DFT results

At the PET-OMAD-S (machine-learned potential) level, Ti4Rh4AsP3 (P-43m) shows a cell volume per atom of 15.6 Å^3/atom.
At the r2SCAN+D3(BJ) level, C4H4GaI3N2 (P-1) (at 2 GPa) shows a distance from N to its farthest first-shell neighbor of 1.335 Å and a relative volume change of -12.62 %.
At the DFT-HSE06 level, BaSrAl4O8 (P1, No. 1) shows a calculated minimum direct band gap of 6.074 eV.
According to r2SCAN+D3(BJ), C2H8FN4O4P (Cc, No. 9) (at 1.5 gigapascals) has a lowest q = 0 optical phonon frequency ν_opt (minus sign if imaginary) of 33.49 cm⁻¹.